Simulation summary

3C-SiC (F-43m, cubic), Na-on-C substitution, q = +3, Na relaxed off-site, no electron–phonon scattering, defect density 1e20 cm⁻³ by r²SCAN + T-matrix and Boltzmann transport (remark: this method missed its lab check on dopants that give free carriers; the defect's scattering is probably a little low; rough, as an atom is too loosely held to be harmonic) → lattice thermal conductivity at 300 K with defect scattering from force-constant changes only 139 W/m-K